First-principles data

Within r2SCAN+rVV10, a (201) slab of Sc4As3Se [#65] is found to have a work function of 3.71 eV.
SrLa2SnO6 [R-3] was studied in HSE06, where its calculated Eg equals 5.36 eV.
Within r2SCAN+rVV10, ZrPdCu [#107] is found to have an elongation of the Wulff shape of 1.14, a flatness of the minimum-surface-energy crystal shape of 1, a largest {hkl} Wulff area fraction of 32 %, a weighted surface energy of the Wulff shape of 2.08 J m-2, a formation energy of a 5-nanometer particle of -0.235 eV per atom and a sphericity of the equilibrium crystal shape of 0.94.
Within r2SCAN, against HSE06's band edges, Pd on Ag's site in Ag2CdSiS4 [I-42m] is found to have a donor ionisation energy (EC − ED) of 1.51 eV, an ionisation energy of the defect's deepest level with respect to the closer band edge of 0.60 eV, an acceptor ionization energy ΔEA from the valence band edge of 1.50 eV, a classical carrier capture barrier ΔEb of 0.92 eV and a photon energy at the acceptor emission maximum of 1.14 eV.